DFT-r2SCAN predicts that the (100) surface of Mg2NiIr5B2 in P4/mbm has a surface energy per unit area of 2.38 J/m².

r2SCAN+rVV10 gives the (10-1) facet of monoclinic BaSb2Te4 in C2/m a surface energy per unit area of 0.21 J/m².

DFT-r2SCAN gives the (001) surface of LaTiN2 in P4/nmm a surface energy per unit area of 1.36 J/m².

DFT-r2SCAN gives the (112) facet of triclinic GeO4PdRb2 in P-1 a surface energy per unit area of 0.64 J/m².

r2SCAN+rVV10 gives the (001) facet of orthorhombic ordered Cd0.8Zn0.2O in Cmc2_1 a surface energy per unit area of 0.95 J/m².

DFT-r2SCAN gives the (010) facet of orthorhombic Ba2InO5Tl in Ima2 a surface energy per unit area of 0.84 J/m².

DFT-r2SCAN gives the (001) surface of RbReO4 in I41/a a surface energy per unit area of 0.18 J/m².

DFT-r2SCAN predicts that the (10-2) surface of CaBAsO5 in P21/c has a surface energy per unit area of 0.38 J/m².

r2SCAN+rVV10 gives the (10-10) facet of rhombohedral Al7Te10 in R32 a surface energy per unit area of 0.37 J/m².

DFT (LDA) gives the (111) surface of C54 TiGe2 in Fddd a surface energy per unit area of 1.57 J/m².

DFT-r2SCAN predicts that the (312) facet of FeSi-type RuSi in P2_13 (remark: may be polar) has a surface energy per unit area of 2.54 J/m².

DFT-r2SCAN predicts that the (010) facet of orthorhombic F3LaMg2O3Sr in Pmc2_1 has a surface energy per unit area of 0.96 J/m².

DFT-r2SCAN predicts that the (111) surface of ZrZn2Al in P4/mmm has a surface energy per unit area of 1.83 J/m².

DFT-r2SCAN gives the (0001) surface of Cs2SrO2 in R-3m a surface energy per unit area of 0.04 J/m².

r2SCAN+rVV10 predicts that the (11-23) facet of rhombohedral ordered Hf0.5Ti1.5S3 in R-3 has a surface energy per unit area of 0.78 J/m².

DFT-r2SCAN predicts that the (10-11) facet of hexagonal SiW3Zr2 in P6_3/mmc has a surface energy per unit area of 2.66 J/m².

DFT-r2SCAN gives the (10-12) facet of ω-Hf a surface energy per unit area of 2.16 J/m².

DFT-r2SCAN predicts that the (10-11) surface of YPt4B in P6/mmm has a surface energy per unit area of 1.59 J/m².

DFT-r2SCAN gives the (0001) facet of trigonal Al5Pd5Zn in P3m1 a surface energy per unit area of 1.45 J/m².

DFT-r2SCAN predicts that the (110) facet of monoclinic CdGa4O7 in C2/c has a surface energy per unit area of 1.25 J/m².

DFT-r2SCAN predicts that the (02-21) facet of rhombohedral BeNi4Ta in R3m (ISPIN = 1) has a surface energy per unit area of 2.70 J/m².

DFT-r2SCAN gives the (101) facet of epsilon-H2Zr in I4/mmm a surface energy per unit area of 1.38 J/m².

DFT-r2SCAN gives the (11-20) facet of rhombohedral Al13Fe3 in R3c (ISPIN = 1) a surface energy per unit area of 1.51 J/m².

DFT-r2SCAN gives the (110) surface of Gd7AlTaV7O32 in Fmm2 a surface energy per unit area of 1.77 J/m².

DFT-r2SCAN predicts that the (102) surface of PdPtIn2 in P4/mmm has a surface energy per unit area of 0.80 J/m².

DFT-r2SCAN gives the (111) surface of FeGe in P4/mmm a surface energy per unit area of 0.14 J/m².

r2SCAN+rVV10 gives the (10-13) facet of hexagonal As2Er2Rh in P6_3/mmc a surface energy per unit area of 1.33 J/m².

DFT-r2SCAN gives the (001) facet of tetragonal Cu3KO4 in P4/mmm (remark: may be polar) a surface energy per unit area of 0.45 J/m².

DFT-r2SCAN gives the (110) surface of LiMg4GaF12 in I41md a surface energy per unit area of 0.84 J/m².

r2SCAN+rVV10 gives the (101) facet of tetragonal BCu2GaTe4 in I-4 a surface energy per unit area of 0.55 J/m².

DFT-r2SCAN gives the (0001) surface of SbSiAs4Te3 in P-3 a surface energy per unit area of 0.03 J/m².

DFT-r2SCAN gives the (100) surface of Ti3Ta5Ir8Cu3Si8 in Amm2 a surface energy per unit area of 2.25 J/m².